Simulation summary

Compound; Symmetry; Functional; Remark; Magnetization M [Bohr magnetons per atom]
cubic HfOs2Si; Fm-3m; DFT (r2SCAN); -; 0.00
tetragonal N4Sr; I4/mmm; DFT (r2SCAN); the magnetic order is undecided; 0.10
Ba4SrO4; R-3m; DFT (r2SCAN); -; 0.00
cubic GeNbRh; F-43m; r2SCAN+rVV10; -; 0.00
orthorhombic LaMg2N4Nb; Pmn2_1; DFT (r2SCAN); -; 0.00
monoclinic Lu3N4Zr; C2/m; DFT (r2SCAN); -; 0.00
monoclinic AgAs3Sn2; Cc; r2SCAN+rVV10; -; 0.00
monoclinic O5Rb3Re; P2_1; DFT (r2SCAN); -; 0.00